With DFT-HSE06, we obtain for a molybdenum interstitial (Moᵢ) in ferroelectric LiTaO₃ (remark: a lower state may be missing; less sure for a partly filled d or f shell; the host's gap is unsure; the guest may have taken a host atom's site; this method missed its lab check) a (+4/+5) thermodynamic transition level above the valence band edge of 2.65 eV, a (+4/+5) thermodynamic transition level below the conduction band edge of 2.84 eV, a (+3/+4) thermodynamic transition level above the valence band edge of 3.05 eV, a (+3/+4) thermodynamic transition level below the conduction band edge of 2.43 eV, a (+2/+3) thermodynamic transition level above the valence band edge of 4.21 eV and a (+2/+3) thermodynamic transition level below the conduction band edge of 1.28 eV.
With r²SCAN+rVV10, we obtain for Zr-substituted wurtzite Al₀.₇₅Sc₀.₂₅N (cation-site fraction 6.25%) with compensating cation vacancies (cation-site fraction 2.08%) ((0001) film, in-plane biaxial strain +2%, a single quasi-random Al₃₂Sc₁₂Zr₃N₄₈ configuration) (remark: the same calculation in HSE06 missed its lab check) a calculated band gap Eg (counting any defect levels) of 2.72 eV.